rhombohedral Y$_{4}$SeTe$_{2}$ in R$\bar{3}$m was studied in r2SCAN+D3(BJ)-ATM, where its mean atomic volume equals 28.7 Å³ per atom.
orthorhombic Ti$_{2}$Pt$_{3}$ in Cmcm was studied in PBEsol, where its mean atomic volume equals 15.3 Å³ per atom.
Within PBEsol, Mg2La2Sb2O in I4/mmm is found to have a mean atomic volume of 22.8 Å³ per atom.
InAlP2 in P-4m2 (at 2 GPa) was studied in PBEsol, where its directionally averaged hole effective mass (harmonic mean) equals 0.257 m_e.
Within PBEsol, orthorhombic MgCdHg$_{2}$S$_{4}$ in Pmm2 is found to have a mean atomic volume of 24.5 Å³ per atom.
cubic lithium orthoarsenate in P$\bar{4}$3n (-1.5% biaxial strain in the (001) plane) was studied in PBE0-1/3, where its calculated smallest valence-to-conduction band gap at the same k-point equals 7.689 eV and its optical transition energy (median) equals 14.12 eV.
Ag4Sn in C2/m (+1.2% biaxial strain in the (100) plane) was studied in r2SCAN, where its mean atomic volume equals 18.6 Å³ per atom.
Within SCAN+rVV10, rhombohedral NaBrF$_{2}$ in R$\bar{3}$m (at 5 GPa) is found to have a conduction-band effective mass of 0.75 m_e.
orthorhombic Ti$_{2}$MoN$_{3}$ in Immm (at 3 GPa) was studied in LDA, where its DOS near E$_{F}$ (about ±0.2 eV) equals 0.442 states/eV per atom.
Within HSE06, tetragonal Cd$_{4}$S$_{2}$SeTe in I$\bar{4}$2m is found to have a mean atomic volume of 28.6 Å³ per atom.
tetragonal V$_{2}$NbCu$_{3}$ in P4/mmm was studied in PBEsol, where its density ρ equals 8.244 g cm⁻³, its mean distance to the closest neighbouring atom equals 2.595 angstrom, its lattice parameter along the a axis equals 2.599 angstrom, its unit cell dimension c equals 11.49 angstrom and its avg. NN distance at the Cu site (12 neighbors) equals 2.637 angstrom.
Within HSE06, orthorhombic Au$_{3}$PSe$_{4}$ in Pmn2$_{1}$ is found to have a calculated energy band gap of 1.15 eV.
Within r2SCAN, tetragonal Hf$_{4}$O$_{5}$ in I4/m (remark: doubtful) is found to have an E$_{form}$ of -2.80 eV/atom.
Within PBEsol+SOC, tetragonal EuAuZn2Ge in I4mm is found to have a max. atomic spin moment m$_{s}$ of 6.443 Bohr magnetons and a max. abs. orbital moment on a single atom of 0.479 Bohr magnetons.
Within PET-MAD-S 1.6 (machine-learned potential), tetragonal CuAl$_{2}$SbSe$_{2}$ in I$\bar{4}$m2 (remark: without LO-TO splitting) is found to have a maximum zone-center phonon frequency (no LO-TO splitting) of 361 1/cm.
χ-WCo$_{3}$ (+0.8% biaxial strain in the (10-10) plane) was studied in PBEsol+DMFT, where its maximum long-time d-shell magnetic moment in the paramagnetic phase equals 0.229 Bohr magnetons, its maximum instantaneous local moment of a d shell equals 1.460 Bohr magnetons and its ratio of the quasiparticle effective mass to the band mass equals 1.510.